Simulation summary

crystal; space group; case; theory; result; experimental value
GaSbSe3; Cc; -; PBEsol; "theoretical density 5.321 g/cm³; avg. NN distance rNN 2.463 angstrom; lattice constant a 10.62 angstrom; lattice constant b 7.346 angstrom; cell length c 7.125 angstrom; β angle of the conventional unit cell 105.8 deg"; -
HfZrVS6; Cm; spins alternating (010) planes; rVV10; "theoretical density 4.431 g/cm³; avg. NN distance rNN 2.478 angstrom"; -
vacancy-ordered double perovskite Rb2PtCl6; Fm-3m; -0.5% biaxial strain in the (001) plane; r2SCAN; "theoretical density 3.881 g/cm³; avg. NN distance rNN 2.598 angstrom; minimum distance from Pt to its nearest neighbors 2.335 angstrom; maximum first-shell Pt–neighbour separation r_max 2.336 angstrom; out-of-plane strain normal to (001) 0.444 %"; unstrained Rb2PtCl6 (cubic, Fm-3m): density = 3.94 g/cm³ (291 K)
YCuO3; Pm-3m, #221; -; r2SCAN; "theoretical density 6.317 g/cm³; avg. NN distance rNN 2.030 angstrom; lattice constant a 3.749 angstrom; average of the 12 shortest interatomic distances from the Y site 2.651 angstrom"; -